{"formula": "tetragonal ZnAu2O4", "sg": "I41/amd, tetragonal", "xc": "r²SCAN+U", "bulk modulus [GPa]": 86}
{"formula": "orthorhombic NdBi3O4Cl4", "sg": "Pmm2, orthorhombic", "xc": "HSE06", "volume [Å³/atom]": 19.6}
{"formula": "ZnSnSbP", "sg": "Cc", "xc": "r²SCAN+rVV10", "lattice thermal conductivity along a at 300 K by the Boltzmann equation in r2SCAN [W/(m K)]": 13.44, "lattice thermal conductivity along b at 300 K by the Boltzmann equation in r2SCAN [W/(m K)]": 13.20, "lattice thermal conductivity along c at 300 K by the Boltzmann equation in r2SCAN [W/(m K)]": 13.46, "free path beyond which half of the heat is carried at 300 K by the Boltzmann equation in r2SCAN [nm]": 182.6, "mean lattice thermal conductivity with one isotope of each element at 300 K by the Boltzmann equation in r2SCAN [W/(m K)]": 14.11, "share of the heat-carrying phonons' scattering that is by four-phonon collisions at 300 K by the Boltzmann equation in r2SCAN [%]": 13.0}
{"formula": "Bi2NiTcO6", "sg": "C2/c", "xc": "r²SCAN+U", "density [g/cm³]": 8.85, "energy above competing phases [meV/atom]": 31}
{"formula": "orthorhombic BaIn4Se7", "sg": "Pmn21, orthorhombic", "xc": "r²SCAN+rVV10", "bulk modulus [GPa]": 25}
{"formula": "tetragonal MnFe2Co", "sg": "I4/mmm, tetragonal", "xc": "r2SCAN", "bulk modulus [GPa]": 151}
{"formula": "rhombohedral Y8TiN6", "sg": "R-3, rhombohedral", "xc": "PBEsol", "shear modulus [GPa]": 54, "Young's modulus [GPa]": 138}
{"formula": "trigonal Er3CSe2", "sg": "P-3m1, trigonal", "xc": "r2SCAN", "phonon-limited resistivity at 300 K along the best direction in r2SCAN [μΩ cm]": 27.77, "ratio of the highest to the lowest resistivity by direction in r2SCAN": 1.05, "phonon-limited resistivity at 77 K by Ziman's formula in r2SCAN [μΩ cm]": 4.88, "rise of the phonon-limited resistivity with temperature at 300 K in r2SCAN [% per K]": 0.368, "Drude lifetime of the electrons at 300 K [fs]": 9.5, "plasma energy in r2SCAN [eV]": 4.28}
{"formula": "pseudowollastonite-type barium metagermanate", "xc": "r²SCANh", "computed band gap [eV]": 5.20}
{"formula": "hexagonal CsNd3Se4", "sg": "P63/mmc, hexagonal", "xc": "r²SCAN+rVV10", "volume [Å³/atom]": 29.9}
{"formula": "TiNb5C5", "sg": "Cm", "xc": "r²SCAN, from the Fermi surface", "mean plasma frequency [eV]": 3.45}
{"formula": "monoclinic KLaSiSe4", "sg": "P21, monoclinic", "xc": "r2SCAN", "shear modulus [GPa]": 12, "Young's modulus [GPa]": 30}
{"formula": "CaHf3N4", "sg": "R-3m", "xc": "r2SCAN", "energy of formation [eV/atom]": -1.89}
{"formula": "C15 ScCo2", "xc": "r²SCAN+DMFT at 600 K with a fixed double counting, paramagnetic, from the conductivity under 0.5 eV", "plasma energy of the conductivity under 0.5 eV by DMFT [eV]": 4.36}
{"formula": "Cu3Au-type TiZn3", "xc": "r2SCAN", "density [g/cm³]": 6.95, "energy above competing phases [meV/atom]": 1, "cohesive energy [eV/atom]": 2.50, "states at Fermi level [per eV per atom]": 0.62}
{"formula": "rhombohedral Sb2TeI", "sg": "R-3m, rhombohedral", "xc": "HSE06", "computed least direct gap [eV]": 0.50}